DFT results

A N substitutional on Se (N_Se) in zinc aluminum selenide [I-4, #82] was studied in HSE06, where its (1+/0) donor level above the valence band equals 0.31 eV, its (1+/0) donor level below the conduction band equals 2.98 eV, its (0/1-) acceptor level above the valence band equals 0.81 eV and its (0/1-) acceptor level below the conduction band equals 2.49 eV.
Within r²SCAN with HSE06 band edges, an As monovacancy (V_As) in ZnGeAsP [Cc, #9] (remark: further charges may be stable) is found to have a (0/1-) acceptor level above the valence band of 0.59 eV and a (0/1-) acceptor level below the conduction band of 1.01 eV.
As on N's site in Mg2AsN3 [Cmc21] (site 8b at 0.15 0.19 0.41) was studied in r²SCAN with HSE06 band edges (remark: further charges may be stable), where its (3+/2+) triple donor level above the valence band equals 0.10 eV, its (3+/2+) triple donor level below the conduction band equals 4.00 eV, its (2+/1+) double donor level above the valence band equals 0.47 eV, its (2+/1+) double donor level below the conduction band equals 3.63 eV, its (1+/0) donor level above the valence band equals 1.13 eV and its (1+/0) donor level below the conduction band equals 2.97 eV.
Within r²SCAN+rVV10 with HSE06 band edges, a Pb substitutional on Bi (Pb_Bi) in tetragonal bismuth oxychloride is found to have a (1+/0) donor level above the valence band of 0.79 eV, a (1+/0) donor level below the conduction band of 2.79 eV, a (0/1-) acceptor level above the valence band of 0.93 eV and a (0/1-) acceptor level below the conduction band of 2.65 eV.